- Hg$_4$SSe$_3$ (Amm2, no. 38): PET-OMat-S (machine-learned potential) energy of formation -0.17 eV per atom
- USbAs (P4/nmm, no. 129): AM05 net moment 0.46 μB per atom
- HfZr$_2$Se$_6$ (P$\bar{3}$1c, no. 163), -1% biaxial strain in the (0001) plane: HSE12s calculated band gap 0.90 eV
- Bi$_2$GeTe$_4$ (I$\bar{4}$m2, no. 119): PET-MAD-S 1.6 (machine-learned potential) energy of formation -0.07 eV per atom [measured: Bi2GeTe4 (R-3m): formation enthalpy -149.8 kJ/mol (298 K, EMF)]